Computed values

Task: estimate the PBEsol result for the point defect V_Te⁰ (site 1 of 4) in MgCd₆Se₃Te₄ (R3m) (42-atom cell, chemical potentials of the pure elements).
Answer: E_f 2.42 eV

Q: What does HSE06 give for the point defect V_Al⁰ (site 5 of 8) in Al₈PAs₅Sb₂ (Cm) (32-atom cell, chemical potentials of the pure elements) (remark: doubtful: it includes the strain energy of another functional's geometry)?
A: The E_f is 3.44 eV.